Computed values

compound  case  method  remark  result
low-density amorphous structure of InGaZnO₄ at 4.75 grams per cubic centimetre  O atom (neighbours Ga at 1.81 Å (which has 4 O), Ga at 1.86 Å (4 O), In at 2.08 Å (5 O)), defect-free, melt-quenched sample 4, broadened by 1 eV, energy scale aligned to the experimental peak of ZnO  r²SCAN with half a core hole  such values missed their lab check; a learned potential made the glass  O K-edge onset energy (σ = 0.25 Mb) 532.65 eV; center of mass of the O K-edge XAS spectrum between 528 and 548 eV 539.13 eV; O K-edge XANES peak energy (peak 1 of 3) 536.2 eV; energy of the 2nd of 3 peaks in the O K-edge XANES 539.3 eV; position of the 3rd of 3 oxygen K-edge X-ray absorption peaks 544.4 eV
amorphous In-Ga-Zn oxide (In:Ga:Zn = 5:1:3)  O atom (neighbours Zn at 2.02 Å (which has 4 O), Zn at 2.06 Å (4 O), In at 2.20 Å (6 O)), defect-free, quenched sample 3, 1 eV broadening, energy scale calibrated to ZnO's measured peak  LAK with a full core hole on r²SCAN geometries  such values missed their lab check; a learned potential made the glass  O K-edge onset energy (σ = 0.25 Mb) 530.78 eV; center of mass of the O K-edge XAS spectrum between 528 and 548 eV 538.21 eV; O K-edge XANES peak energy (peak 1 of 3) 533.0 eV; energy of the 2nd of 3 peaks in the O K-edge XANES 536.6 eV; position of the 3rd of 3 oxygen K-edge X-ray absorption peaks 541.1 eV
amorphous multicomponent oxide with In, Ga and Zn cations in a mole ratio of 1:3:2  O atom (neighbours Ga at 1.88 Å (which has 5 O), In at 2.10 Å (5 O), In at 2.18 Å (6 O)), defect-free, melt-quenched sample 3, broadened by 1 eV, energy scale aligned to the experimental peak of ZnO  r²SCAN with half a core hole  such values missed their lab check; a learned potential made the glass  O K-edge onset energy (σ = 0.25 Mb) 531.68 eV; center of mass of the O K-edge XAS spectrum between 528 and 548 eV 538.63 eV; O K-edge XANES peak energy (peak 1 of 4) 533.4 eV; energy of the 2nd of 4 peaks in the O K-edge XANES 535.0 eV; position of the 3rd of 4 oxygen K-edge X-ray absorption peaks 537.8 eV; E_peak (O K-edge XAS, peak 4 of 4) 540.3 eV
amorphous multicomponent oxide with In, Ga and Zn cations in a mole ratio of 1:3:6  O atom (neighbours Ga at 1.85 Å (which has 4 O), Zn at 1.89 Å (4 O), Zn at 1.94 Å (4 O)), defect-free, melt-quenched sample 3, broadened by 1 eV, energy scale aligned to the experimental peak of ZnO  LAK with a full core hole on r²SCAN geometries  such values missed their lab check; a learned potential made the glass  O K-edge onset energy (σ = 0.25 Mb) 532.13 eV; center of mass of the O K-edge XAS spectrum between 528 and 548 eV 538.81 eV; O K-edge XANES peak energy (peak 1 of 4) 534.9 eV; energy of the 2nd of 4 peaks in the O K-edge XANES 538.0 eV; position of the 3rd of 4 oxygen K-edge X-ray absorption peaks 541.7 eV; E_peak (O K-edge XAS, peak 4 of 4) 546.7 eV